- Ta3ZrSi2Ge2 in Fmmm, No. 69: GGA-PBE (remark: doubtful: the cell and its end members may not have kept one structure) energy of mixing from Zr2SiGe and Ta2SiGe in the Pmmm structure 9.760 meV/atom